| compound | symmetry | system | expt. | theory | remark | result |
|---|---|---|---|---|---|---|
| MnZnSnSe4 | Imma | neutral Se interstitial, 28-atom cell | - | LDA | - | near-Fermi-level density of states (DOS, window half-width ≈ 0.4 eV) 0.336 states/eV per atom; spin polarization P close to the Fermi level 30.59 %; net magnetic moment of the simulation cell (spin only) 17.64 μ_B; largest single-site spin moment (m_max) 4.418 μ_B |
| Sr₂MnRh₄Sb₃ | P4̄m2 | - | - | mBEEF | not the ground state | near-Fermi-level density of states (DOS, window half-width ≈ 0.4 eV) 0.599 states/eV per atom; spin polarization P close to the Fermi level -2.58 %; largest single-site spin moment (m_max) 4.181 μ_B |
| IrPd3In4 | P4/mmm | neutral Pd-on-In antisite (next to 6 In, 4 Ir and 4 Pd), 32-atom cell | - | GGA-PBEsol | - | near-Fermi-level density of states (DOS, window half-width ≈ 0.4 eV) 0.378 states/eV per atom |
| YSb4Te7 | P-3m1 | - | - | LDA | - | near-Fermi-level density of states (DOS, window half-width ≈ 0.4 eV) 0.414 states/eV per atom |
| HfRh₄Ga₃ | P4/mmm | neutral rhodium antisite on the gallium site (site 1 of 3), supercell of 32 atoms | - | HSEsol | - | near-Fermi-level density of states (DOS, window half-width ≈ 0.4 eV) 0.293 states/eV per atom |
| Fe2Al3Si | Fd-3m | - | - | LDA | - | near-Fermi-level density of states (DOS, window half-width ≈ 0.4 eV) 0.586 states/eV per atom |
| Nb₆NiAu | Pm3̄ | - | - | GGA-PBEsol | - | near-Fermi-level density of states (DOS, window half-width ≈ 0.4 eV) 1.162 states/eV per atom |
| 9R-BaRuO3 | R-3m | Rb substituting for Ba (site 1 of 2), 16.7% Rb | - | r²SCAN+D3(BJ) | - | near-Fermi-level density of states (DOS, window half-width ≈ 0.4 eV) 0.551 states/eV per atom |
| La₂Pt₄Ga₃Al | P4̄m2 | - | - | HSE06 | - | near-Fermi-level density of states (DOS, window half-width ≈ 0.4 eV) 0.567 states/eV per atom |
| Yb₂O₂S | P3̄m1 | neutral ytterbium vacancy, supercell of 30 atoms | - | r²SCAN | doubtful | near-Fermi-level density of states (DOS, window half-width ≈ 0.4 eV) 3.210 states/eV per atom |
| TaWMoCo₉ | R3m | - | - | GGA-PBEsol | - | near-Fermi-level density of states (DOS, window half-width ≈ 0.4 eV) 0.916 states/eV per atom |
| cubic perovskite SrFeO₃ | - | - | ordered moment = 2.7 μB (cubic perovskite, for Fe, spiral order, near-stoichiometric oxygen) | HSE06 | - | near-Fermi-level density of states (DOS, window half-width ≈ 0.4 eV) 0.090 states/eV per atom; spin polarization P close to the Fermi level 98.94 %; largest single-site spin moment (m_max) 3.628 μ_B |